At the r2SCAN level, substitutional N on an O site near the amorphous HfO2/amorphous In3GaZn2O8 interface (0.5 Å from interface 1 on the amorphous In3GaZn2O8 side) (remark: one site in one model; a metastable level in HSE06; the glass itself may hold the carrier; the same calculation in HSE06 missed its lab check) shows a transition level above valence band of amorphous In3GaZn2O8 (+1/0) of 0.14 eV.